Formula; Space group; Method; m_e* [m₀]
BaCaMg4P4; P2/m; DFT-PBE; 0.37